DFT results

* Si(100)-(2×1) with every dimer capped by one OH and one H, the OH groups aligned on one side of the row, O atom (in a molecule with no bond to the surface; bonded to H and O; accepting an H bond from O, donating an H bond to O; one of 2 alike) of intact adsorbed H2O2, areal coverage of 0.85 per square nanometer: r2SCAN on r2SCAN+rVV10 geometries (remark: the surface is metastable, as it has a lower form; at best metastable, as a reacted form is lower) initial-state Bader charge of O (no core hole) -0.69 e, spread of the O 1s initial-state shifts across like atoms (highest minus lowest) 0.15 eV
* Mo diffusion along the Σ7 (21-30)[0001] symmetric tilt grain boundary in hcp Ru: r²SCAN (remark: this method missed its lab check; may depend on the cell's width) activation energy for diffusion along [0001] (including any defect formation energy) 2.55 eV, minimum activation energy over directions, referenced to bulk diffusion -2.71 eV, Q_gb − Q_v + E_seg (minimum over directions, E_seg < 0 for segregation) -3.12 eV
* gas-phase dissociative electron attachment e⁻ + Se(OH)(OtBu) → Se(OH)⁻ + OtBu: ωB97M-V//ωB97X-D3(BJ) (remark: not checked against measurements) thermochemical onset at 0 K 0.76 eV
* atomic P adlayer on Al-terminated NiAl(100), 1.0 nm² surface supercell: rev-vdW-DF2 (remark: at best metastable in rev-vdW-DF2) work function Φ at 16.1 nm⁻² 4.79 eV, mean net charge per adsorbate from Bader analysis, coverage 16.1 per nm² -0.42 e
* bulk InF3 [R-3c], etch reaction InF3(s) + 2 N2H4(g) → InF3(N2H4)2(g): ωB97M-V//r2SCAN+rVV10 (remark: only r2SCAN+rVV10 has a lab check's verdict) overall energy of reaction per atom etched 0.69 eV
* H-passivated AlN(0001), except at the reaction site, reaction OH* + H* → H2O(g) (recombinative desorption) at two neighbouring top atoms (Al-OH and Al-H), three out of four top-layer atoms carry H, 1.00 nm² simulation cell: r2SCAN+rVV10 Bader charge on the reacting H atom in the transition state 0.06 e, Bader charge on the reacting O atom in the transition state -1.33 e
* reaction MoH2(EtCp)2* → MoH2(cyclo[C(CHCH3)CHCHCHCH])(EtCp)* + H* on Mo(110) precovered with 9.1 NH per nm², 1.75 nm² surface supercell: harmonic transition-state theory on optB88-vdW//rev-vdW-DF2 (remark: the same calculation in rev-vdW-DF2 missed its lab check on clean surfaces' barriers; the layer has a lower arrangement that the search missed; the layer rearranges into a higher form than its reference, and a lower one may exist; may be too fast, as any rise to the separated fragments isn't counted) decadic logarithm of the reactive sticking coefficient at 300 °C in the absence of blocking by the layer 0.0
* gas-phase dissociative electron attachment e⁻ + NiF(iPr-amd) → NiF + iPr-amd⁻, iPr-amd: N,N'-diisopropylacetamidinato: B2GP-PLYP-D3(BJ)//ωB97X-D3(BJ) (remark: not checked against measurements) thermochemical onset at 0 K 1.70 eV
* borophosphosilicate glass with three B and two P to 14 Si (modelled as Si28B6P4O75), reaction P=O + H2 → P(H)-OH of one molecule with one P=O bond, at one 1.46 Å bond picked for a low transition state, with the attacked P bonded to O at 1.46, O at 1.56, O at 1.57 and O at 1.58 Å, and the double bond's O to 1 P: rev-vdW-DF2 on r2SCAN+rVV10 geometries (remark: barely checked against measurements; the glass is a bond-switching model; other bonds change too; probably about 0.2 eV too low, to judge by coupled cluster on molecules; the highest of 2 saddles) E(TS) − E(free molecule) − E(empty glass) 1.41 eV, activation barrier ΔE‡ referenced to the molecule's most stable precursor state at the bond 1.12 eV
* ZrN [Fm-3m], Re on Zr's site, rich limits set by the pure elements or spontaneous vacancies, ignoring other compounds: PBEsol on r2SCAN geometries (remark: not checked against measurements) solution energy of Re under Zr-rich conditions, relative to bulk Re 4.48 eV, solution energy of Re under N-rich conditions, relative to bulk Re 1.51 eV
* AlP (F-43m) with Be replacing 1.56% of the Al atoms (3.8×10²⁰ cm⁻³), neutral dopants in a periodic supercell, undoped r2SCAN lattice parameters, without SOC: r²SCAN (remark: not checked against measurements) E_VBM − E_F (pristine host, rigid bands, equal hole concentration) 0.080 eV, DOS at the Fermi level in the rigid-band approximation (undoped host, same hole density) 6.9e+21 per eV per cm³
* chlorine-modified reconstructed m-HfO₂(001), with O replaced by 2 Cl (0.9 per 100 Å²), recoil ejection of Cl from the surface, single trajectory, topmost Cl bonded to 1 surface Hf atom and given 6.837 eV of kinetic energy along the outward normal, 1.06 nm² supercell, T = 0 K: r2SCAN molecular dynamics (remark: the fragment may still share charge with the slab where its flight was stopped) upward displacement of the Cl atom at 82.98 fs 3.50 angstrom
* the aqueous cleavage of the Si-Ge bond of SiH2-Ge on an edge of a ten-atom cage cut from silicon and capped with H, as on a (100) face, with Si elsewhere (a cluster model of SiGe) by HF, 3 further explicit waters, etchant at 1 mol/L, associative path: ωB97M-V/SMD//B3LYP-D4 (remark: this method missed its lab check) electronic energy of the reactant complex relative to the isolated reactants -23.0 kJ mol⁻¹, electronic energy of the first saddle point (Si–F bond making with H transfer) relative to the separated-reactant asymptote 29.6 kJ mol⁻¹, electronic energy change from the separated reactants to the first intermediate (adduct) 14.7 kJ mol⁻¹, ΔE_elec of INT2 (bond broken, new group on the center) vs. separated reactants 26.7 kJ mol⁻¹, ΔE_el for separated reactants → TS3 (2 H transferred) 38.7 kJ mol⁻¹, electronic energy ΔE of the product complex referenced to the free reactants -68.8 kJ mol⁻¹
* N₂H₄* → 2 NH₂* on CH₂CHCH₂-precovered Ir(111) (2.9 CH₂CHCH₂/nm²), 1.03 nm² surface supercell: r2SCAN+rVV10//rev-vdW-DF2 (remark: the same calculation in rev-vdW-DF2 missed its lab check on clean surfaces' barriers; the layer rearranges into a higher form than its reference, and a lower one may exist; any barrier to entering the layer is left out) E_TS − E(gas-phase reactant) -1.05 eV
* Fe_Ti–V_O defect complex at the 180° (100) domain wall in tetragonal BaTiO₃, a and b fixed to the SrTiO₃ lattice, charge state +1, defect pair at (0.5, 0.5, 0.5) and (0.5, 0.5, 0) in the nonpolar parent cell, wall area 65 Å² per pair, wall kept planar during motion: LDA on r2SCAN+rVV10 geometries (remark: not checked against measurements; one structure has almost no gap; the spin state differs between the structures; the defect partly reverses its neighbours; uncorrected for its images' field, which can attract the wall; may not be converged with the cell's length) domain-wall step barrier through the defect, easier direction 0.151 eV
* indium gallium oxide (amorphous, 2 In per 1 Ga), In atom (bonded to 5 O; to 6 O without the defect; 2.72 Å from the defect) at two interstitial H from a split H2 (charge 0; as one H on metal and a hydroxyl; the metals nearest to either H are In at 1.8 Å, Ga at 2.6 Å, In at 2.7 Å, In at 2.7 Å and In at 2.8 Å): r²SCAN (remark: such values missed their lab check, which had only other elements; a learned potential made the glass) quadrupole coupling constant C_Q of ¹¹⁵In -322 MHz, η_Q 0.14
* OH-terminated α-cristobalite SiO₂(101) (4.9 single silanols/nm²), etch step (*NH)(*O)2SiF + HF(g) + NH3(g) → (*O)2SiF2···*NH2 + NH3(g) (HF adding across the Si-N back bond, with NH3 as the proton's relay; NH in place of one of the site's O neighbours), surface unit cell of 1.63 nm²: r2SCAN+rVV10 (remark: a proton is already shared or passed in the adsorbed state) zero-point correction to the co-adsorption energy of both molecules before reaction 0.22 eV
* a-In–Ga–Zn–O with cation ratio In:Ga:Zn = 1:3:2, Ga atom (bonded to 5 O; 3.15 Å from the defect) at interstitial H (charge -1; as a hydroxyl; nearest metals Zn at 2.7 Å, Ga at 2.7 Å, Ga at 2.9 Å, In at 2.9 Å and Ga at 3.2 Å): r²SCAN (remark: not checked against measurements; a learned potential made the glass; metals trap two of the electrons, and in HSE06 such forms are almost never as stable as charge +1; without the cell's charged background, about 0.2 eV higher per unit of positive charge; with the core hole its sign may differ) Ga 1s binding energy shift in the initial-state approximation, relative to the Ga mean in the pristine film 0.21 eV, Ga 1s BE shift (initial state only, same atom, defective minus pristine) 0.04 eV
* a shorted capacitor of polar (Pca21) Hf0.5Zr0.5O2 (001) between Mo(110) electrodes, 8 cation planes thick, ordered alloy, bcc Mo strained to fit the film, abrupt single-domain model, polarization counted from cubic fluorite, with Ti in place of the metal of the electrode's first plane at its top interface, polarized away from the top interface: TASK on r2SCAN+rVV10 geometries (remark: not checked against measurements) shift of the electron Schottky barrier at the upper interface relative to the unmodified interface -0.60 eV
* subsurface interstitial N under the Al/Ir-terminated IrAl(110) surface, the most weakly bound atom of an adsorbed layer of 5.9 N atoms/nm² (3 per cell), with the others left on the surface, most stable site 2.15 to 4.3 Å deep: rev-vdW-DF2 (remark: the layer reconstructs the surface, and other reconstructions may be lower; a whole plane shifted sideways, so it may depend on the slab's size) vertical position of N above the clean surface's outermost atoms -3.19 angstrom, d_min(N–Al) 1.93 angstrom, d_min(N–Ir) 2.01 angstrom, distance from N to its nearest N neighbor in the adlayer 4.96 angstrom, Bader charge on N -1.89 e
* adsorbate-free Al(111) surface, ordered monolayer of the thiol C6HF5S (R-SH → RS* + ½ H2, R = pentafluorophenyl), 4.15 molecules/nm², 2 per cell: r2SCAN+rVV10 on rev-vdW-DF2 geometries (remark: this kind of calculation missed its lab check; such changes were mostly too negative; a thicker slab binds a little more weakly) change in work function after coating (Δφ) 0.95 eV
* zinc-blende boron monophosphide [F-43m, #216], boron-site silver: HSE06 shortest Ag–P bond length, q = +1 2.25 angstrom, magnitude of the Ag displacement from its lattice site for defect charge +1 0.15 angstrom, shortest Ag–P bond length, q = 0 2.24 angstrom, magnitude of the Ag displacement from its lattice site for defect charge 0 0.11 angstrom
* NiSi₂ (nickel disilicide) [Fm-3m, #225], vacancy-mediated migration of zinc, on the Si sublattice, in a pair with one Si vacancy: PBEsol on r2SCAN geometries (remark: not checked against measurements; an upper bound; activation energies built on it missed their lab check) activation energy for migration in three dimensions 1.30 eV, E_saddle,max (solute hops) − E_min (solute–vacancy pair) 0.96 eV
* wurtzite GaN [P63mc], As on N's site next to B on Ga's site, charge +1, spin 1/2, about Cs symmetry, nucleus: Ga with 4 N at 1.93 to 2.01 Å, 4.77 Å from the atom with the most spin, mean of 2 alike: HSE06 (remark: the isotropic part lacks core polarization) gallium-69 contact hyperfine constant 12.0 MHz, b(⁶⁹Ga) (axial hf term, A∥ = a + 2b) 7.25 MHz
* hexagonal lanthanum(III) oxide, lanthanum-site nickel, charge -1, spin 1, about C3v symmetry, nucleus: O with 1 Ni at 2.00 Å and 3 La at 2.33 Å, 2.0 Å from the atom with the most spin: r2SCAN on HSE06 geometries (remark: in a test radical the isotropic part was over 25% off the all-electron value) ¹⁷O isotropic hyperfine coupling constant -20.1 MHz, ¹⁷O anisotropic HFCC A_aniso (A∥ = A_iso + 2A_aniso) -7.70 MHz
* antipolar o-HfO₂ (Pbca) with 12.5% Gd cation substitution compensated by 3.12% vacancies on the O sublattice, coherent with the (001) plane of the polar phase at +2% biaxial strain, in its own most stable orientation, one SQS supercell (Hf₂₈Gd₄O₆₂): HSE06 on r2SCAN+rVV10 geometries (remark: not checked against measurements) energy difference from the polar Pca2_1 film, E − E_film(Pca2_1) -8.2 meV per formula unit
* a-In–Ga–Zn–O with cation ratio In:Ga:Zn = 4:1:1, O atom (neighbours In at 2.10 Å (which has 6 O), In at 2.13 Å (6 O), In at 2.18 Å (5 O), In at 2.39 Å (4 O); 3.07 Å from the defect) at an O vacancy (charge 0; the missing O was bonded to 4 In; nearest metals In at 1.9 Å, In at 2.2 Å, In at 2.3 Å, In at 2.7 Å and In at 3.9 Å): r2SCAN with a full core hole (remark: such values missed their lab check; a learned potential made the glass) O K-edge absorption onset shift relative to the same atom without the defect -0.89 eV, O K-edge XAS centroid shift vs. the same atom in the defect-free structure -0.06 eV
* Pt (platinum) [Fm-3m, #225], close-packed A-step edge (square microfacet) on the (111) face, 10-fold coordinated Pt atom (neighbors within 3.32 Å) on the stepped (112) surface with 6.4 Å wide terraces and unreconstructed single-layer steps: GGA-PBEsol displacement Δz from the ideal bulk site along the outward normal of the vicinal surface 0.16 angstrom, average bond length change relative to bulk 0.5 %, mean energy of the filled d states (E_F set to zero) -2.92 eV
* H-terminated diamond(111) with one H on each top C atom, reaction C-H* + ZnEt2 → C-ZnEt* + C2H6 (ligand exchange on a hydrogen-ended surface), surface cell area 0.88 nm²: transition-state theory on ωB97M-V//r2SCAN+rVV10 (remark: not checked against measurements) log₁₀ of the first-order rate constant for reaction from the adsorbed state, in s⁻¹, at 300 °C -12.4, log₁₀ of the first-order rate constant for reaction from the adsorbed state, in s⁻¹, at 400 °C -8.7
* ZnInGaO₄ (IGZO) [R3m, #160], gallium-site tungsten, ordered model, q = +3, n_def = 1×10²⁰ cm⁻³, without phonon-carrier scattering: PBEsol (partly with r2SCAN force constants) + T-matrix and Boltzmann transport (remark: the same calculation in r2SCAN missed its lab check on dopants that give free carriers; the defect's scattering is probably a little low; the real, disordered material conducts heat much less well) lattice thermal conductivity along the c axis at 300 K 13.5 W/(m·K)
* grain boundary diffusion of Sb along the Σ5 (210)[001] symmetric tilt grain boundary in fcc Rh: GGA-PBEsol (remark: the same calculation in r2SCAN missed its lab check) E_m of the substitutional Sb–Rh vacancy pair along [001] 1.62 eV, E_m of the substitutional Sb–Rh vacancy pair along [1-20] 2.38 eV, Sb interstitial(cy) migration barrier along [001] 1.25 eV, Sb interstitial(cy) migration barrier along [1-20] 1.84 eV
* alpha-aluminium oxide [R-3c, #167], complex formed by aluminum-site lanthanum and aluminum-site silicon, charge 0, spin 1/2, about C1 symmetry, nucleus: O with 2 Al at 1.71 to 1.80 Å and 1 La at 2.09 Å, 2.35 Å from the atom with the most spin: DD-PBE0 on HSE06 geometries (remark: this charge is never the stable one) ¹⁷O isotropic hyperfine coupling constant -105 MHz, ¹⁷O anisotropic HFCC A_aniso (A∥ = A_iso + 2A_aniso) -14.4 MHz, e²qQ/h for ¹⁷O 3.00 MHz, Voronoi atomic spin population ρ 0.109 electrons